Simulation summary

formula & space group & case & theory & remark & result \\
\hline
SnSiO$_{4}$ & P2$_{1}$ & tantalum incorporated on the tin sublattice, 1 out of 4 & vdW-DF-cx & - & net spin moment of the cell 1 μB; largest spin moment on one atom 0.392 μB \\
Ge$_{3}$Si$_{3}$N$_{8}$ & Pm & antimony incorporated on the silicon sublattice (site 3 of 3), 1 out of 6 & PBE & doubtful & net spin moment of the cell 0.499 μB; largest spin moment on one atom 0.110 μB \\
In2Ga5As7 & P1 & neutral In vacancy (site 2 of 2), 28-atom cell & LDA & doubtful & net spin moment of the cell 0.000 μB; largest spin moment on one atom 0.000 μB \\
CdZn$_{3}$O$_{4}$ & P3m1 & gallium incorporated on the zinc sublattice (site 3 of 3), doped with 16.7% gallium and biaxially strained by +0.75% in the (0001) plane & PBE & doubtful & net spin moment of the cell 0.149 μB; largest spin moment on one atom 0.027 μB \\
KH$_{2}$PO$_{3}$Te & Cm & germanium incorporated on the phosphorus sublattice, 1 out of 4 & r2SCAN & - & net spin moment of the cell 1.001 μB; largest spin moment on one atom 0.156 μB \\
ScInN$_{2}$ & R$\bar{3}$m & neutral nitrogen vacancy, 28-atom simulation cell & PBE & doubtful & net spin moment of the cell 0.317 μB; largest spin moment on one atom 0.020 μB \\
Sc$_{2}$YAl$_{2}$N$_{5}$ & R$\bar{3}$m & carbon incorporated on the nitrogen sublattice (next to 3 Al and 3 Sc), 20% C-doped & LDA & doubtful & net spin moment of the cell 0.264 μB; largest spin moment on one atom 0.124 μB \\
CaSrF$_{4}$ & R$\bar{3}$m & neutral calcium vacancy, 24-atom simulation cell & PBEsol & - & net spin moment of the cell 2 μB; largest spin moment on one atom 0.188 μB \\
lithium hexafluorophosphate & R$\bar{3}$ & tin incorporated on the phosphorus sublattice, biaxially strained by +3% in the ordered crystal's own (0001) plane, 1 out of 4 & LDA & - & net spin moment of the cell 0.995 μB; largest spin moment on one atom 0.063 μB \\
W$_{3}$MoS$_{8}$ & Pmm2 & antimony incorporated on the sulfur sublattice (site 1 of 4), 1 out of 16 & HSE06 & doubtful & net spin moment of the cell 0.500 μB; largest spin moment on one atom 0.079 μB \\
Cd$_{5}$S$_{2}$SeTe$_{2}$ & Cm & neutral lithium interstitial, 30-atom simulation cell & r2SCAN+D4 & doubtful: the moment doesn't fit the electron count, so bands are partly filled on this k-mesh & net spin moment of the cell 0.555 μB; largest spin moment on one atom 0.029 μB \\
lutetium(III) fluoride & P$\bar{3}$m1 & barium incorporated on the lutetium sublattice, 1 out of 9 & PBE & doubtful & net spin moment of the cell 0.001 μB; largest spin moment on one atom 0.000 μB \\
rock-salt barium monosulfide & Fm$\bar{3}$m & nitrogen incorporated on the sulfur sublattice, 25% N-doped & revPBE & - & net spin moment of the cell 1 μB; largest spin moment on one atom 0.853 μB \\
MgScGaO$_{4}$ & R3m & lead incorporated on the gallium sublattice, 1 out of 4 & SCAN & - & net spin moment of the cell 0.912 μB; largest spin moment on one atom 0.190 μB \\
lead zirconate titanate 50/50 & Pmm2 & phosphorus incorporated on the oxygen sublattice (next to 2 Zr), 16.7% P-doped & PBEsol+U & doubtful & net spin moment of the cell 0.053 μB; largest spin moment on one atom 0.021 μB \\
LaBiAl$_{2}$O$_{6}$ & I$\bar{4}$2m & neutral lanthanum vacancy, 40-atom simulation cell & PBE+D3(BJ) & - & net spin moment of the cell 2.914 μB; largest spin moment on one atom 0.177 μB \\
AgNaBr$_{2}$ & R$\bar{3}$m & sulfur incorporated on the bromine sublattice, 1 out of 14 & PBEsol & - & net spin moment of the cell 1 μB; largest spin moment on one atom 0.198 μB \\
In$_{2}$Al$_{2}$P$_{3}$As & R3m & neutral aluminum vacancy (next to 3 As and 1 P), 32-atom simulation cell & PBE & doubtful & net spin moment of the cell 1.002 μB \\
InGa5N6 & P3m1 & Hg substituting for Ga (site 1 of 5), 1 in 15 & LDA & doubtful & net spin moment of the cell 0.255 μB; largest spin moment on one atom 0.053 μB \\
Pb$_{2}$MoWO$_{8}$ & I$\bar{4}$ & neutral hydrogen interstitial, 24-atom simulation cell & PBE & - & net spin moment of the cell 1 μB; largest spin moment on one atom 0.741 μB \\
Ga$_{3}$AlP$_{3}$As & P3m1 & neutral gallium vacancy (next to 3 As and 1 P), 32-atom simulation cell & HSE06 & doubtful & net spin moment of the cell 0.000 μB; largest spin moment on one atom 0.000 μB \\
GeSi$_{11}$ & Cm & neutral silicon vacancy (site 11 of 11), 36-atom simulation cell & r2SCAN & doubtful & net spin moment of the cell 0.499 μB; largest spin moment on one atom 0.145 μB \\
Ga2AlInO6 & R3 & Cd substituting for Ga (site 2 of 2), 1 in 8 & PBE+D3 & - & net spin moment of the cell 1 μB; largest spin moment on one atom 0.100 μB \\
WMoSeTe$_{3}$ & P3m1 & neutral tungsten vacancy, 24-atom simulation cell & rev-vdW-DF2 & doubtful & net spin moment of the cell 0.412 μB; largest spin moment on one atom 0.051 μB \\
InAl$_{4}$P$_{3}$As$_{2}$ & R3m & neutral aluminum-on-phosphorus antisite defect (next to 3 Al and 1 In), 40-atom simulation cell & PBEsol & doubtful & net spin moment of the cell 0.220 μB; largest spin moment on one atom 0.019 μB \\
graphite (C) & P63/mmc & neutral O interstitial, 36-atom cell & SCC-DFTB+LJ (tight binding) & - & net spin moment of the cell 0.000 μB; largest spin moment on one atom 0.000 μB \\
ε-GaTe & P-6m2 & P substituting for Te (site 1 of 2), 1 in 16 & rev-vdW-DF2 & doubtful: the moment doesn't fit the electron count, so bands are partly filled on this k-mesh & net spin moment of the cell 0.516 μB; largest spin moment on one atom 0.031 μB \\
argutite (germanium(IV) oxide) & - & neutral germanium vacancy, 24-atom simulation cell & PBEsol & doubtful: the moment doesn't fit the electron count, so bands are partly filled on this k-mesh & net spin moment of the cell 3.656 μB; largest spin moment on one atom 0.494 μB \\
cubic BaSnO3 & Pm-3m & Nb substituting for Sn, 1 in 8 & PBE & doubtful & net spin moment of the cell 0.000 μB; largest spin moment on one atom 0.000 μB \\
tetragonal Sr$_{2}$ZnMoO$_{6}$ & - & neutral oxygen vacancy (6-fold site), 30-atom simulation cell & PBEsol & - & net spin moment of the cell 2 μB; largest spin moment on one atom 0.335 μB \\
GaAl$_{2}$P$_{3}$ & P3m1 & neutral phosphorus-on-gallium antisite defect, 24-atom simulation cell & LDA & - & net spin moment of the cell 0.000 μB; largest spin moment on one atom 0.000 μB \\
WMoSe$_{3}$Te & P3m1 & iron incorporated on the tungsten sublattice, 1 out of 4 & optB88-vdW & - & net spin moment of the cell 2 μB; largest spin moment on one atom 1.977 μB \\